Computed values

r2SCAN+rVV10 run on AuLaBaTeS₂ (No. 63) finished: quadrupole coupling size (S) = 15.3 MHz, highest NQR line (S) = 7.66 MHz